Simulation summary

With r2SCAN+rVV10, we obtain for Y2SeBr2 [R-3m] a 4d-projected local density of states at the Fermi level per eV per yttrium atom of 0.82, a 4p-projected local density of states at the Fermi level per eV per selenium atom of 0.040 and a 4p-projected local density of states at the Fermi level per eV per bromine atom of 0.040.